First-principles data

- HfRhSn in F-43m: r2SCAN DOS at E<sub>F</sub> 1.19 per eV per atom
- Ba2Sn3 in Cmce: r2SCAN wavelength at the reflectance minimum 570 nm, reflectivity at the dip wavelength 52 %
- MnGe<sub>2</sub>Te<sub>2</sub>F<sub>2</sub> in P-4m2: r2SCAN conduction-band effective mass 0.32 m_e
- Ba<sub>2</sub>TiVS<sub>6</sub> in C2/m: r2SCAN μ_0M_s 0.051 T
- LaAuZn11 in C2/m: r2SCAN elastic constant C<sub>44</sub> 75.9 GPa, elastic constant C<sub>55</sub> 51.3 GPa, elastic constant C<sub>66</sub> 45.6 GPa, elastic constant C<sub>15</sub> -0.5 GPa, elastic constant C<sub>25</sub> 3.8 GPa, elastic constant C<sub>35</sub> 1.5 GPa
- AgPoBr4 in Cccm: r²SCAN+rVV10 mean Bader effective charge Q<sub>B</sub> of Ag 0.52 e, mean Bader effective charge Q<sub>B</sub> of Po 1.24 e, mean Bader effective charge Q<sub>B</sub> of Br -0.44 e
- NiP3O9 in P-1: HSE06 largest sphere-integrated Ni moment magnitude 1.79 μB, largest sphere-integrated O moment magnitude 0.46 μB
- SrCa<sub>4</sub>Cu<sub>2</sub>N<sub>4</sub> in P4/ncc: HSE06 theoretical band-gap energy 1.18 eV
- Cs2PtCl3F in Amm2: r²SCAN+rVV10 number of electrons in occupied 5p states per Cs atom 6.0, band center ε_5p − E<sub>VBM</sub> of occupied Cs states -7.07 eV, number of electrons in occupied 5d states per Pt atom 8.5, band center ε_5d − E<sub>VBM</sub> of occupied Pt states -1.41 eV, number of electrons in occupied 3p states per Cl atom 5.5, band center ε_3p − E<sub>VBM</sub> of occupied Cl states -2.67 eV
- NdSmCl3 in C2/m: r²SCAN+rVV10 VB1–VB2 splitting 0.24 eV
- Sr<sub>2</sub>TiSnO<sub>6</sub> in C2/m: r2SCAN number of electrons in occupied 2p states per O atom 5.1, band center ε_2p − E<sub>VBM</sub> of occupied O states -1.93 eV
- ScNbZn<sub>4</sub> in F-43m: r2SCAN reflectivity at 450 nm 47 %, reflectivity at 550 nm 52 %, reflectivity at 633 nm 49 %, reflectivity at 650 nm 50 %